Computed values

With r2SCAN+rVV10, we obtain for (ethylcyclopentadienyl)(pyrrolyl)ruthenium adsorbed on bare Cu(111) (0.88 nm² cell) (remark: a lower, reacted state exists; crowded by its periodic images) a minimum interatomic distance between N of the adsorbed molecule and Cu of the substrate surface of 2.03 Å and a Bader net charge of the adsorbate of 0.00 e.